| Compound | Symmetry | Theory | Remark | Result | measured |
|---|---|---|---|---|---|
| (10-14)-oriented ZrTaC2 surface | R-3m | r²SCAN | on (10−14), N next to Zr, H to C and Zr | dissociation barrier of adsorbed NH3 (r2SCAN) 0.96 eV; ΔE‡_diss from NH3(g) (r²SCAN) 0.11 eV; r2SCAN TS energy for NH3 dissociation relative to the gas-phase molecule and clean surface 0.109 eV | - |
| Bi8Zn16NbV7O48 | P1 | r²SCAN | - | atomic volume 13.1 Å³ per atom | - |
| Mg3Ru2O7 | C2/m | r²SCAN | - | crystal density 4.64 g/cm^3; energy relative to the most stable decomposition products 494 meV atom⁻¹; E_coh per atom 4.72 eV atom⁻¹ | - |
| ilmenite-type zinc metagermanate | - | a search for surface states (r2SCAN) | - | semilocal-DFT surface bandgap 3.21 eV | - |
| TaTc | Pm-3m | r²SCAN | - | total magnetic moment per atom 0.00 μB/atom | - |
| Ca3GaN3 | P63/m | HSE | - | computed energy gap 1.86 eV | - |
| HfO2 (hafnium oxide) | Pca2_1 | r2SCAN+rVV10 | - | crystal density 10.56 g/cm^3; energy relative to the most stable decomposition products 15 meV atom⁻¹; E_coh per atom 7.98 eV atom⁻¹ | HfO2 (monoclinic, P21/c): cohesive energy = 7.81 eV per atom (atomization enthalpy at 298 K, thermochemical cycle); HfO2 (phase not stated): density = 10.2 g/cm³ |
| (201)-oriented Sc2AgGe2 surface | P4/mbm | r²SCAN | - | WF 4.08 eV | - |
| Ca3MoO6 | R-3 | r2SCAN+rVV10 | - | energy of the next band above the CBM at the same k-point, relative to the CBM 0.19 eV; smallest energy separation to the next band among states near the valence band maximum 0.01 eV; lowest hole effective mass in any crystal direction 4.66 m0; maximum eigenvalue of the hole effective-mass tensor 6.52 m0; energy separation between the VBM and the opposite-spin valence band edge 0.00 eV; separation ΔE between the top valence band and the next lower band at the hole band edge 0.15 eV | - |
| Cu2CdSnSe3S | Cm | the study of doping limits (r2SCAN, against HSE06's band edges) | - | n-type doping limit (E_CBM − EF) 0.05 eV; EF − EV at the p-type doping limit 0.13 eV | - |
| SrY7Cr8Te8O48 | P-1 | r2SCAN+U | - | atomic volume 12.4 Å³ per atom | - |
| (001)-oriented scheelite-type calcium tungstate surface | - | r²SCAN | - | E_ads(H2O) on a metal or metalloid ion -0.86 eV; E_ads(CO) on a metal or metalloid ion -0.31 eV; E_ads(CO) − E_ads(H2O) on a metal or metalloid ion 0.55 eV | - |
| CdHCl3 | P21 | r2SCAN+rVV10 | - | total magnetic moment per atom 0.00 μB/atom | - |
| (100)-oriented Heusler YPd2Sn surface | - | GGA-PBEsol | - | specific surface energy 1.36 J/m2 | - |
| YNiSi3 | Cmmm | r²SCAN | - | elongation of the equilibrium crystal shape 1.26; flatness of the equilibrium crystal habit 1.04; weighted surface energy γ̄ (Wulff shape) 1.493 J/m2; formation energy ΔEf for a 5 nm crystallite -0.508 eV atom⁻¹; particle sphericity from the Wulff construction 0.90 | - |
| ScTiN2 | I41/amd | r²SCAN | - | ΔHf -2.04 eV atom⁻¹ | - |